| Crystal | Case | Functional | ¹¹B isotropic HFCC [MHz] | Dipolar hyperfine coupling T of ¹¹B (A∥ = a_iso + 2T) [MHz] | ¹¹B nuclear quadrupole coupling eQV_zz/h [MHz] | Site spin magnetisation (Voronoi-cell integration) [electrons] |
|---|---|---|---|---|---|---|
| c-BN | Zn dopant on a B site, charge +1, spin 1, about C3v symmetry, nucleus: B with 4 N at 1.54 to 1.57 Å, 1.54 Å from the atom with the most spin, mean of 6 alike | PBEsol on HSE06 geometries | -3.48 | 0.62 | 0.21 | 0.005 |